Computed values

When tetragonal ordered Mg₀.₅Zn₀.₅O (P4/mmm, no. 123) is calculated with LDA, the atomic volume is 9.2 Å3/atom. When orthorhombic ordered WSe₁.₅Te₀.₅ (Pmc2₁, no. 26) is calculated with optB88-vdW (remark: doubtful: it includes the strain energy of another functional's geometry), the energy per atom referenced to the Pmn21 atomic arrangement is -2.366 meV atom⁻¹. When monoclinic NiCuCoRh (C2, no. 5) is calculated with SevenNet-0 (machine-learned potential), the bulk modulus B0 is 204 GPa. We ran WC on monoclinic PdCoFe₂B₂ (Cm, no. 8) and found that its total magnetic moment per atom is 0.94 μB/atom. When Pt4P7Sb (R3) is calculated with LDA, the average electron effective mass is 0.20 m₀. When wurtzite gallium nitride ((0001) plane strained biaxially by +2%) is calculated with PBEsol, the calculated smallest valence-to-conduction band gap at the same k-point is 1.664 eV. When unstrained GaN (wurtzite, P63mc) is measured, the band gap is 3.42 eV (300 K). When orthorhombic Ga₄MnBaO₈ (Imm2, no. 44) is calculated with PBE+U, the calculated Eg sampled on the k-grid (possibly larger than the full-zone gap, set to 0 when less than 0.1 eV) is 2.08 eV. We ran PBE on rock-salt PbTe (Fm-3m) and found that its calculated energy band gap is 0.80 eV. Experiment gives it a band gap of 0.29 eV (NaCl type, at L). We ran PBE on TaVCN (Pmm2) (at 4 GPa) and found that its atomic volume is 10.0 Å3/atom. We ran PBE on trigonal Au₃CsPCl (P3m1, no. 156) (remark: without LO-TO splitting) and found that its top zone-centre optical mode is 362 1/cm. We ran PBE+D3(BJ) on monoclinic SnMgO₂ (P2₁/m, no. 11) ([001], [010] shear strain component = +3.6%) and found that its strain energy is 3.674 meV atom⁻¹ and its τ_shear is 2.079 GPa. When rhombohedral NbTaAgLiO₆ (R3, no. 146) is calculated with PBE, the average electron effective mass is 1.32 m₀.